Computed values

Pt in an interstitial position in polar orthorhombic ZrO<sub>2</sub> (with the pure elements as reservoirs) was studied in rev-vdW-DF2 with HSE06 band edges (remark: a lower state may be missing; not checked against measurements), where its defect formation energy E^f for a mid-gap Fermi level equals 5.95 eV and its most stable charge state with the Fermi level at midgap equals 0.00 e.
Si on Te's site in α-TeO2 (space group P41212) (with the pure elements as reservoirs) was studied in hybrid DFT (HSE06) (remark: not checked against measurements), where its defect formation energy E^f for a mid-gap Fermi level equals -4.20 eV, its most stable charge state with the Fermi level at midgap equals 0.00 e, its formation energy E<sub>f</sub> of the defect with charge 0 for a Fermi level at the top of the valence band equals -4.20 eV and its formation energy E<sub>f</sub> of the defect with charge -2 for a Fermi level at the top of the valence band equals 2.11 eV.
Within rev-vdW-DF2 with HSE06 band edges, F substituting for S in 2H-MoS<sub>2</sub> (with the pure elements as reservoirs) (remark: not checked against measurements) is found to have a defect formation energy E^f for a mid-gap Fermi level of -0.33 eV and a most stable charge state with the Fermi level at midgap of 1 e.
Interstitial Fe in wurtzite AlN (space group P63mc) (with the pure elements as reservoirs) was studied in rev-vdW-DF2 with HSE06 band edges (remark: a lower state may be missing; not checked against measurements), where its defect formation energy E^f for a mid-gap Fermi level equals 6.16 eV and its most stable charge state with the Fermi level at midgap equals 1 e.
Interstitial Na in ZnInGaO4 (space group R3m) (with the pure elements as reservoirs) was studied in r²SCAN with HSE06 band edges (remark: a lower state may be missing; not checked against measurements), where its defect formation energy E^f for a mid-gap Fermi level equals -0.89 eV and its most stable charge state with the Fermi level at midgap equals 1 e.
Within hybrid DFT (HSE06), O in an interstitial position in alpha-GeTe (space group R3m) (with the pure elements as reservoirs) (remark: a lower state may be missing; not checked against measurements) is found to have a defect formation energy E^f for a mid-gap Fermi level of -0.97 eV, a most stable charge state with the Fermi level at midgap of -2 e, a formation energy E<sub>f</sub> of the defect with charge 0 for a Fermi level at the top of the valence band of -0.43 eV and a formation energy E<sub>f</sub> of the defect with charge -2 for a Fermi level at the top of the valence band of -0.26 eV.
Within hybrid DFT (HSE06), In substituting for C in beta-SiC (with the pure elements as reservoirs) (remark: not checked against measurements) is found to have a defect formation energy E^f for a mid-gap Fermi level of 9.24 eV, a most stable charge state with the Fermi level at midgap of 2 e, a formation energy E<sub>f</sub> of the defect with charge +4 for a Fermi level at the top of the valence band of 6.43 eV, a formation energy E<sub>f</sub> of the defect with charge +3 for a Fermi level at the top of the valence band of 6.54 eV, a formation energy E<sub>f</sub> of the defect with charge +2 for a Fermi level at the top of the valence band of 7.01 eV and a formation energy E<sub>f</sub> of the defect with charge +1 for a Fermi level at the top of the valence band of 8.21 eV.
Within r²SCAN with HSE06 band edges, W substituting for Zr in HfZrO<sub>4</sub> (space group Cmmm) (with the pure elements as reservoirs) (remark: not checked against measurements) is found to have a defect formation energy E^f for a mid-gap Fermi level of 4.32 eV and a most stable charge state with the Fermi level at midgap of 2 e.